Crystal & Space group & System & Method & Remark & Result \\
\hline
Sr$_2$ZnO$_3$ & Pnma & Sr$_{i}$ defect & HSE06 & further charges may be stable & transition level above valence band (+2/+1) 4.19 eV; transition level below conduction band (+2/+1) 0.11 eV; transition level above valence band (+1/0) 4.27 eV; transition level below conduction band (+1/0) 0.03 eV \\
C$_{14}$H$_{11}$LiO$_4$ & P$\bar{1}$ & N$_{O}$ defect, site 2i at 0.47 0.93 0.12 & HSE06 & - & transition level above valence band (0/-1) 2.16 eV; transition level below conduction band (0/-1) 2.28 eV \\
HfZrO$_4$ & Pc & (H$_{i}$ + Ti$_{Hf}$) complex, an ordered alloy & r²SCAN & - & transition level above valence band (+2/+1) -0.11 eV; transition level above valence band (+1/0) 2.96 eV; transition level above valence band (0/-2) 3.44 eV; transition level above valence band (-2/-3) 4.29 eV \\
BaAg2PdF6 & C2/m & F vacancy, site 4e at 0.25 0.25 0 & DD-RSH-CAM & - & transition level above valence band (+1/0) 4.19 eV; transition level below conduction band (+1/0) 2.15 eV \\
MgO & Fm-3m & N on O's site next to a vacancy of Mg & r²SCAN & N_O–v_Mg can rearrange into a lower defect & transition level above valence band (+1/-1) 1.08 eV; transition level above valence band (-1/-2) 1.56 eV; transition level above valence band (-2/-3) 3.69 eV \\
cubic Y2O3 & Ia-3 & Si on Y's site & r²SCAN & - & transition level above valence band (+2/+1) 0.03 eV; transition level above valence band (+1/-1) 3.93 eV \\
Ag$_2$MgSiSe$_3$S & Cm & F$_{Se}$ defect, site 4b at 0.11 0.23 0.71 & HSE06 & - & transition level above valence band (+1/-1) 1.55 eV; transition level below conduction band (+1/-1) 0.35 eV \\
CdInSbTe & R3m & F$_{Te}$ defect & r2SCAN+rVV10 with HSE06 band edges & - & transition level above valence band (+1/-1) 0.63 eV; transition level below conduction band (+1/-1) 0.18 eV \\
CaYCuTeSe$_2$ & Cmcm & Li$_{Ca}$ defect & HSE06 & - & transition level above valence band (0/-1) 0.03 eV; transition level below conduction band (0/-1) 1.44 eV \\
In$_2$Se$_2$S & I4$_1$md & V$_{Se}$ defect & HSE06 & further charges may be stable & transition level above valence band (+2/0) 0.84 eV; transition level below conduction band (+2/0) 1.51 eV; transition level above valence band (0/-2) 2.16 eV; transition level below conduction band (0/-2) 0.19 eV \\
SrAgAsO$_4$ & Cmcm & N$_{O}$ defect, site 8f at 0 0.25 0.56 & r2SCAN with HSE06 band edges & - & transition level above valence band (+1/0) 0.81 eV; transition level below conduction band (+1/0) 2.32 eV; transition level above valence band (0/-1) 1.60 eV; transition level below conduction band (0/-1) 1.52 eV \\
diamond cubic Si & - & (Cr$_{i}$ + Al$_{Si}$) complex & r²SCAN & - & transition level above valence band (+1/0) 0.13 eV \\
BaBiSbO$_6$ & P$\bar{3}$1c & K$_{Ba}$ defect & HSE06 & - & transition level above valence band (+1/-1) 0.84 eV; transition level below conduction band (+1/-1) 2.52 eV \\
LiTaO$_3$ & Pnma & Li$_{i}$ defect & HSE06 & - & transition level above valence band (+1/0) 4.24 eV; transition level below conduction band (+1/0) 0.00 eV \\
orthorhombic carnegieite NaAlSiO$_4$ & - & V$_{O}$ defect, site 4a at 0.24 0.35 0.4 & r2SCAN with HSE06 band edges & further charges may be stable & transition level above valence band (+2/0) 2.64 eV; transition level below conduction band (+2/0) 3.88 eV \\
CdZnTe$_2$ & P$\bar{4}$m2 & Tb$_{Cd}$ defect & HSE06 & 4f levels left out & transition level above valence band (+1/0) 1.80 eV; transition level below conduction band (+1/0) 0.01 eV \\